| compound | symmetry | method | result |
|---|---|---|---|
| CrCo7 | Fm-3m | r²SCAN with spin–orbit coupling | orbital moments (spins along a, Cr) -0.002 μB |
| Cu₃Te₄ | C2/m, monoclinic | r2SCAN | formation energy -0.01 eV per atom |
| TiNb₂AuN | P4/mmm, tetragonal | r2SCAN | interband ε2 (0.5 eV) 55; interband ε2 (0.75 eV) 51; interband ε2 (1 eV) 43; interband ε2 (1.25 eV) 37; interband ε2 (1.5 eV) 29; interband ε2 (2 eV) 27 |
| hexagonal MoP | - | r2SCAN | interband ε2 (3 eV) 17; interband ε2 (5 eV) 19 |
| Sc₂RhCuGa₄ | Amm2, orthorhombic | r2SCAN | electrons per atom (filled shells, Ga 4s) 1.1; band centre from the Fermi level (filled shells, Ga 4s) -6.88 eV; electrons per atom (filled shells, Ga 4p) 2.4; band centre from the Fermi level (filled shells, Ga 4p) -3.23 eV |
| La2CoPtGe4 | Amm2 | r2SCAN | elastic constant (C44) 57.8 GPa; elastic constant (C55) 58.9 GPa; elastic constant (C66) 41.2 GPa |
| BaTm₂CuO₅ | Pnma, orthorhombic | r2SCAN | bulk over shear modulus 1.83; longitudinal sound speed 5.32 km/s; transverse sound speed 2.99 km/s; mean sound speed 3.33 km/s; Debye temperature 420 K; minimum lattice thermal conductivity 1.1 W/(m K) |
| GdSBr | P2₁/c, monoclinic | r²SCAN+rVV10 | hole mass (along c) 0.35 m_e; hole mass (along b) 6.4 m_e |
| BiNiO3 | R3 | r²SCAN+U | hydrostatic bulk modulus 115 GPa |
| Fr2CuF6 | I4/mmm | HSE06 | sizes of the largest moments within atomic spheres (Cu) 0.52 μB; sizes of the largest moments within atomic spheres (F) 0.14 μB |
| cadmium chlorapatite (Cd₅(PO₄)₃Cl) | - | r2SCAN | electron density of states mass 0.36 m_e; effective density of conduction states at 300 K 5.5e+18 per cm³; distance to the next conduction band 2.13 eV; hole mass 1.5 m_e; hole density of states mass 6.0 m_e; effective density of valence states at 300 K 3.6e+20 per cm³ |
| RbSnI₂Br | P2₁/m, monoclinic | r²SCAN+rVV10 | hole mass (along b) 0.97 m_e; hole mass (at 2° from a) 1.1 m_e; hole mass (at 2° from the normal to the ab plane) 4.5 m_e |